rhombohedral KTlO₂ (No. 166) / DFT (r2SCAN) / first-order pressure coefficient of the electronic gap 39.0 meV/GPa / computed band-gap deformation potential dE_g/d ln V -3.30 eV / computed logarithmic volume derivative of the minimum direct bandgap -3.81 eV / bulk modulus B 84.8 GPa
monoclinic MnFe(PO₄)₂ (No. 11) / r2SCAN+U / first-order pressure coefficient of the electronic gap 0.3 meV/GPa / computed band-gap deformation potential dE_g/d ln V -0.02 eV / computed logarithmic volume derivative of the minimum direct bandgap -0.02 eV / relative change in magnetic moment per unit volumetric strain, (dM/M)/(dV/V) 0.09 / bulk modulus B 60.9 GPa